Simulation summary

Compound	System	Method	Remark	net spin moment, q = +1 [μB]	Distance from the C atom to its nearest bonded neighbor, N, in the +1 charge state [Å]	IAO charge of the C atom, charge state +1 [e]	max. Hirshfeld spin per atom (N, q = +1) [μB]
interstitial C near the interface between nitrided SiO₂ and the (112̄0) face of 4H-SiC	0.9 Å into the 4H-SiC from interface 2, bonded to 1 O at charge +2, bonded to 1 N + 3 Si at charge -2	HSE06	one site in one model	1	1.209	-0.23	0.47